DFT results

Formula & Space group & Case & Theory & Remark & E$_{form}$ [eV] & measured \\
\hline
SnSi11 & R3 & neutral Si vacancy (site 2 of 7), 24-atom cell, Si-rich & LDA & - & 3.05 & - \\
InGaMgO$_4$ & R3m & neutral Mg monovacancy (V$_{Mg}$), 28-atom simulation cell, with respect to the elemental phases & PBE & - & 8.81 & - \\
TaTi$_3$Si$_4$ & Pmmm & neutral Si monovacancy (V$_{Si}$) (site 2 of 2), 32-atom simulation cell, with respect to the elemental phases & MACE-MPA-0 (machine-learned potential) & - & 1.86 & - \\
In$_4$Te$_5$S & Cm & neutral H interstitial (H$_{i}$), 30-atom simulation cell, with respect to the elemental phases & PBEsol & doubtful & 0.15 & - \\
α-gallium(III) oxide & R-3c & neutral H interstitial (H$_{i}$), Ga-rich case, periodic cell with 40 atoms & MACE-MPA-0 (machine-learned potential) & - & 0.38 & - \\
NbWS$_4$ & P-6m2 & neutral S monovacancy (V$_{S}$) (next to 3 W), 24-atom simulation cell, with respect to the elemental phases & PBE & doubtful: it includes the strain energy of another functional's geometry & 3.21 & - \\
ScAgSn & P31m & neutral Sc-on-Sn antisite (Sc$_{Sn}$) (next to 6 Ag and 3 Sc), 27-atom simulation cell, with respect to the elemental phases & SevenNet-0 (machine-learned potential) & - & 1.21 & - \\
SnGeSiN$_4$ & Pm & neutral Ge-on-Sn antisite (Ge$_{Sn}$) (site 1 of 2), 28-atom simulation cell, with respect to the elemental phases & PBEsol & - & -1.47 & - \\
In$_4$Sb$_3$As & P-43m & neutral interstitial As (As$_{i}$), 32-atom simulation cell, with respect to the elemental phases & PBE & - & 1.85 & - \\
HfZrN & Pmn2$_1$ & neutral Zr monovacancy (V$_{Zr}$), 24-atom simulation cell, with respect to the elemental phases & PBEsol & - & 4.13 & - \\
zinc metasilicate & C2/m & neutral O monovacancy (V$_{O}$) (2-fold site), 30-atom simulation cell, with respect to the elemental phases & PBEsol+D3 & doubtful: it includes the strain energy of another functional's geometry & 5.96 & - \\
Li2MgPb & Fm-3m & neutral Pb vacancy, 32-atom cell, from the pure elements & SCAN & doubtful: it includes the strain energy of another functional's geometry & 2.34 & - \\
HfZr$_3$O$_8$ & I-42m & neutral O monovacancy (V$_{O}$) (next to 1 Hf and 1 Zr), 24-atom simulation cell, with respect to the elemental phases & PBE & - & 5.89 & - \\
SiC & P3m1 & neutral Si vacancy (site 1 of 3), 24-atom cell, C-rich & PBEsol & doubtful: it includes the strain energy of another functional's geometry & 4.48 & - \\
ReRuB$_4$ & P-6m2 & neutral B monovacancy (V$_{B}$) (site 1 of 2), 24-atom simulation cell, with respect to the elemental phases & r²SCAN & - & 2.37 & - \\
α-beryllium bromide & - & neutral F interstitial (F$_{i}$), Be-rich case, periodic cell with 30 atoms & SevenNet-0+D3(BJ) (machine-learned potential) & - & -1.98 & - \\
Sn$_4$S$_5$TeSe$_2$ & Cm & neutral Se-on-S antisite (Se$_{S}$) (site 3 of 4), 24-atom simulation cell, with respect to the elemental phases & LDA & doubtful: it includes the strain energy of another functional's geometry & 0.26 & - \\
CoNi$_3$SiGe$_3$ & Pm & neutral Si-on-Ni antisite (Si$_{Ni}$) (next to 2 Co, 4 Ge, 2 Ni and 2 Si), 32-atom simulation cell, with respect to the elemental phases & PBEsol & - & 2.14 & - \\
fcc cobalt & - & neutral monovacancy (V$_{Co}$), 27-atom simulation cell, with respect to the elemental phases & EAM (force field) & - & 1.63 & Co (fcc, Fm-3m): vacancy formation energy = 1.25 eV (polycrystal, 833 to 1333 K, inferred from quenched-in internal friction, attribution to single vacancies uncertain, quenching) \\
ZrTi$_3$O$_8$ & Cmmm & neutral Zr-on-Ti antisite (Zr$_{Ti}$) (site 1 of 2), 48-atom simulation cell, with respect to the elemental phases & PET-OMat-S (machine-learned potential) & - & -1.12 & - \\
WMoTe$_4$ & P-3m1 & neutral interstitial W (W$_{i}$), 36-atom simulation cell, with respect to the elemental phases & rev-vdW-DF2 & - & 3.01 & - \\
HfZrN2O & Cm & neutral Hf vacancy (site 1 of 3), 30-atom cell, from the pure elements & r²SCAN & doubtful & 10.15 & - \\
CdZnSe$_2$ & P3m1 & neutral interstitial Zn (Zn$_{i}$), 32-atom simulation cell, with respect to the elemental phases & RPBE & doubtful: it includes the strain energy of another functional's geometry & 2.64 & - \\
Hf3Zr2S3Se7 & P3m1 & neutral Zr vacancy (site 1 of 2), 45-atom cell, from the pure elements & r2SCAN+D3(BJ) & - & 8.36 & - \\